Simulation summary

Crystal; Space group; Case; Theory; Result; experiment
RuSi; P63/mmc; initial structure: wurtzite; r²SCAN; E_f -0.04 eV atom⁻¹; RuSi (phase not stated): formation enthalpy -67 kJ/mol (298 K)
MnB4; Immm; magnetic moments reversed on every other (001) plane; GGA-PBEsol; "maximum local spin moment 0.583 Bohr magnetons; energy referenced to the solution from a ferromagnetic initial guess -5.72 meV per Mn atom"; -